Calculated properties

ωB97M-V//ωB97X-D3(BJ) predicts that gaseous TiClI (name: chloroiodotitanium) (remark: not checked against measurements; probably a little low, as the bonds to iodine come out too short) has a vertical electron affinity of 1.25 eV.
PBEsol ΔSCF on r²SCAN+rVV10 geometries gives a C atom (bonded to 3 H and C; 2.5 Å above the adsorbate-free surface's top heavy atom; one of 2 alike) of intact adsorbed AlEt3 on bare α-Al2O3(0001) (coverage 0.73 per nm²) (remark: not checked against measurements; at best metastable, as a reacted form is lower) a core-level C 1s binding-energy shift (relative to C bonded to 3 H and C in gaseous AlEt3) of -0.21 eV.
r²SCAN+rVV10 gives the reaction Ge2H6(g) → Ge2H5* + H* (dissociative adsorption) at two bonded surface atoms (bare Ge and bare Ge) on otherwise H-saturated Ge(110) (1.36 nm² surface cell) (remark: this method missed its lab check on barriers) an activation barrier (from the adsorbed state) of 0.70 eV, a transition-state energy (relative to the separated reactants) of 0.25 eV, a reverse barrier of 2.08 eV and an overall barrier (largest rise from any state to a later one) of 0.70 eV.
optB86b-vdW predicts that an α-In$_2$Se$_3$/α-In$_2$Se$_3$ bilayer (top layer fourfold side up, bottom layer fourfold side down) undergoing interlayer translation from AbBcA BaCcB to AbBcA CbAaC (compressive normal stress of 0.5 GPa across the layers, letters run bottom to top, capital letters denote anions) (remark: not checked against measurements; a layer's own planes slip at some shifts, so it may keep its form only by symmetry) has a lattice constant (fixed at the lone layer's) of 4.047 Å, a change in the electrostatic potential step (vacuum above minus below) of -72.1 mV and a switchable 2D polarization (half the magnitude of the change in the vertical dipole per area) of 0.319 pC/m.
harmonic transition-state theory on r²SCAN+rVV10//rev-vdW-DF2 gives the elementary step *AlH → *Al + *H on Ru(0001) (remark: the same calculation in rev-vdW-DF2 missed its lab check on barriers) a log10 of the backward rate constant in s⁻¹ (300 °C, per site at unit coverages) of 11.4.
r²SCAN+rVV10 gives an isolated AlN(10-10) slab of 6 cation planes built from the P6_3mc wurtzite phase ((2×1) cell, 1 H$_2$O(ads)/31 Å² on each side) (remark: not checked against measurements) an effective coordination number in cation layer 1 (counted from the surface, mean of both faces) of 3.8, an effective coordination number in cation layer 2 (counted from the surface, mean of both faces) of 4.0 and an effective coordination number in cation layer 3 (counted from the surface, mean of both faces) of 4.0.
r²SCAN ΔSCF on r²SCAN+rVV10 geometries gives a Mo atom (in Cl3Mo; bonded to 3 Cl, and to 3 Mo of the surface) of the adsorbed product of the step MoCl4* → MoCl3* + Cl* (earlier: MoCl5 dissociates at its bond to Cl) on clean Mo(110) surface (adsorbate coverage of 0.89 per nm²) (remark: its lab check passed, but had no case like this; the product may have lower forms; less sure for a transition metal in a compound) a core-level Mo 3d5/2 binding energy (from the Fermi level, calibrated to one measured line) of 227.62 eV, a core-level Mo 3d5/2 binding-energy shift (relative to the substrate's own line) of -0.27 eV, an initial-state part of the Mo 3d5/2 shift (relative to the substrate's own line) of -0.04 eV and a final-state (screening) part of the Mo 3d5/2 shift (relative to the substrate's own line) of -0.23 eV.
ωB97X-D3(BJ) gives gaseous CHF2CN⁻ (doublet, much stretched, anion of: difluoroacetonitrile) (remark: the ion is at best metastable) a zero-point energy of 0.726 eV, a lowest harmonic wavenumber of 122 cm-1 and a highest harmonic wavenumber of 3294 cm-1.
DFT (PBEsol) gives tetragonal P42/nmc ZrO$_2$ with Ti substituting 9.38% of the cations (stress-free, Zr$_{29}$Ti$_3$O$_{64}$ SQS supercell, one configuration) (remark: not checked against measurements) a calculated band gap (counting any defect levels) of 3.41 eV.
ωB97X-D3(BJ) predicts that gaseous TeCl(SH) (name: chloro(sulfanyl)tellurium) has a harmonic wavenumber (mode 1 of 6 in ascending order) of 135 cm-1, a harmonic wavenumber (mode 2 of 6 in ascending order) of 358 cm-1, a harmonic wavenumber (mode 3 of 6 in ascending order) of 380 cm-1, a harmonic wavenumber (mode 4 of 6 in ascending order) of 406 cm-1, a harmonic wavenumber (mode 5 of 6 in ascending order) of 820 cm-1 and a harmonic wavenumber (mode 6 of 6 in ascending order) of 2738 cm-1.
rev-vdW-DF2 gives the dissociation of adsorbed MoO(OH)Br$_2$ into adsorbed MoOBr$_2$ and OH on the Si-terminated (112) surface of tetragonal MoSi$_2$ (remark: the surface itself rearranges) a Mo-O distance in the transition state (breaking bond) of 2.92 Å, a magnitude of the transition state's imaginary frequency (rigid slab) of 107 cm-1, a net Bader charge on the adsorbate in the transition state of -2.44 e and a zero-point correction to the forward barrier of -0.02 eV.
rev-vdW-DF2 predicts that an isolated Au adatom on clean Ta-terminated θ-TaN(0001) has a distance to the nearest Ta atom (at its lowest site) of 2.71 Å, a height above the clean surface's outermost atom (at its lowest site) of 2.09 Å, a Bader charge (at its lowest site) of -0.64 e and a magnitude of its Hirshfeld spin moment (at its lowest site) of 0.00 μB.
rev-vdW-DF2 gives the reaction [RhCl(CO)2]2(g) + SiHCl3(g) + 2 H2(g) → Rh2Si(s) + 4 CO(g) + 5 HCl(g) (remark: this method missed its lab check, putting depositions too far uphill) an electronic reaction energy of 3.30 eV, a reaction free energy with each gas at 1 bar (200 °C) of -0.31 eV, a reaction free energy with each gas at 1 bar (300 °C) of -1.01 eV and a reaction free energy with each gas at 1 bar (400 °C) of -1.70 eV.
transition-state theory on r²SCAN+rVV10 predicts that the reaction O-H* + MoCp2H2 → O-MoH2(C5H5)* + CpH (MoCp2H2 = bis(cyclopentadienyl)dihydridomolybdenum) on β-Si3N4(0001) with 6.0 OH and 6.0 NH per nm² (1.50 nm² cell, gas at 10 Pa) (remark: this method missed its lab check on sticking probabilities; the slab has a lower form) has a log10 of the prefactor of the reaction from the adsorbed state in s⁻¹ (250 °C) of 12.1 and a log10 of the rate constant of the reaction from the adsorbed state in s⁻¹ (250 °C) of -3.2.
r2SCAN meta-GGA predicts that an interstitial B atom in zinc-blende ZnSe in #216 has a distance from the B atom to its nearest neighbour, Zn (charge +1) of 1.93 Å, a distance from the B atom to its nearest neighbour, Se (charge 0) of 1.86 Å and a distance from the B atom to its nearest neighbour, Se (charge -1) of 1.93 Å.
HISS gives amorphous indium gallium zinc oxide (In:Ga:Zn = 5:1:6 in atomic ratio) with interstitial hydrogen (no. of sampled sites that can trap electrons: 28, Fermi level position: CBM) (remark: a learned potential made the glass) a share of sites whose stable charge is +1 of 96 % and a share of sites whose stable charge is -1 of 4 %.
DD-r²SCAN gives a complex of substitutional N on the O site and substitutional N on the O site in wurtzite zinc oxide (lowest-energy configuration for each charge state) (remark: not checked against measurements) a lowest principal value of the elastic dipole (positive if it expands the crystal) (charge +2, Fermi level at the valence band top) of 10.5 eV, a middle principal value of the elastic dipole (positive if it expands the crystal) (charge +2, Fermi level at the valence band top) of 13.3 eV and a highest principal value of the elastic dipole (positive if it expands the crystal) (charge +2, Fermi level at the valence band top) of 14.3 eV.
B2GP-PLYP-D3(BJ)//ωB97X-D3(BJ) predicts that the gas-phase dissociative electron attachment e⁻ + IrCp(C2Me2) → Ir(C2Me2) + Cp⁻ (C2Me2: 2-butyne) (remark: not checked against measurements) has a thermochemical threshold energy at 0 K of 3.23 eV.
rev-vdW-DF2 predicts that acac loss from adsorbed SiI$_2$OC(CH$_3$)(CHC(CH$_3$)(O)), giving acac* + SiI$_2$*, on Co/Si-terminated CoSi(100) (acac: acetylacetonate) (remark: not checked against measurements; an adsorbate has partly split) has a reaction energy (each species adsorbed separately) of -0.18 eV.
r²SCAN on r²SCAN+rVV10 geometries gives a free-standing (111) film of 5 cation layers cut from polar orthorhombic (Pca21) Hf0.5Zr0.5O2 (polar axis c, Hf and Zr in alternate planes, with 2 H2O taken up on each face and 1 × (H⁺ taken off on the positive face and H⁺ added on the negative face) per 45 Å² cell) (remark: not checked against measurements; sensitive to the arrangement of H) a vacuum level at the polarization's positive face minus that at its negative face of -0.07 eV.
ωB97M-V//ωB97X-D3(BJ) predicts that gaseous ReF4 (name: rhenium tetrafluoride) (remark: a ground state's spin is unsure) has a change in the anion's energy on relaxing from the neutral's geometry of -0.07 eV.
RPBE on rescaled r²SCAN geometries gives a free-standing 1.21 nm diameter [100] nanowire of Rh in Fm-3m (32 atoms per repeat, 300 K, current along the wire) (remark: not checked against measurements; functionals differ widely on its moments) a ballistic conductance of 17.5 G₀, a ballistic conductance per cross-sectional area of 1.14 ×10¹⁵ S/m², a ratio to the bulk's ballistic conductance per area of 0.489 and a ratio to the bulk's conductivity (at the same constant relaxation time) of 0.246.
HSE06 + Boltzmann transport with a constant mean free path gives orthorhombic Ga1 Pd2 Y1 in #62 (crystal structure from r²SCAN, lattice constants ordered c < b < a) (remark: not checked against measurements) a transverse orbital magnetoresistance Δρ/ρ (averaged over three axes, with field times mean free path at 100 T nm) of 2.6 %, a transverse orbital magnetoresistance Δρ/ρ (averaged over three axes, with field times mean free path at 1000 T nm) of 60 %, a longitudinal orbital magnetoresistance Δρ/ρ (averaged over three axes, with field times mean free path at 100 T nm) of 1.3 % and a longitudinal orbital magnetoresistance Δρ/ρ (averaged over three axes, with field times mean free path at 1000 T nm) of 25 %.
r²SCAN on r²SCAN+rVV10 geometries predicts that a free-standing (001) slab of polar orthorhombic (Pca21) ZrO$_2$ with 8 cation layers (P$_s$ along c, 1 × (F⁻ adsorbed on the + face, F replacing O on the − face) per cell of area 27 Å²) (remark: not checked against measurements) has a surface energy (mean of both faces, relative to the crystal and free HF and H2O at 0 K) of 0.99 J/m², an energy relative to the bulk monoclinic (P21/c) phase and free HF and H2O at 0 K of 257.1 meV per cation, an energy of the crystal that it was cut from relative to the bulk monoclinic (P21/c) phase of 50.0 meV per cation and a vacuum level at the polarization's positive face minus that at its negative face of -0.94 eV.